HSE06@PBE predicts that SnSiGeO6 (space group P1) (+0.8% biaxial strain in the (010) plane) has a calculated smallest valence-to-conduction band gap at the same k-point of 4.992 eV.

r2SCAN+D3(BJ) gives triclinic C5H6N2S4 (space group P-1, triclinic) (pressure: 6 GPa) a calculated smallest valence-to-conduction band gap at the same k-point of 0.654 eV.

PBE0@PBE gives trigonal barium metaantimonate (BaSb2O6) (space group P-31m, trigonal) a calculated smallest valence-to-conduction band gap at the same k-point of 5.561 eV.

r²SCAN gives CsCuBr3 (space group I4/mmm) (+2.4% uniaxial strain along [001]) a calculated smallest valence-to-conduction band gap at the same k-point of 0.243 eV.